With r2SCAN meta-GGA, we obtain for Pt2CoSc8 [C2/m] a resistivity times mean free path along worst axis of 37.6 ×10⁻¹⁶ Ω m² and a spin polarisation of current of -13 %.
With r2SCAN+rVV10, we obtain for Zr5As2Te4 [R-3m] a resistivity times mean free path along worst axis of 149 ×10⁻¹⁶ Ω m².
With r2SCAN meta-GGA, we obtain for MgIr3In2 [P4/mmm] a resistivity times mean free path along worst axis of 20.4 ×10⁻¹⁶ Ω m².
Calculations on Ni3Cu3Al2 [Pmmm] with r2SCAN meta-GGA yield a resistivity times mean free path along worst axis of 19.9 ×10⁻¹⁶ Ω m².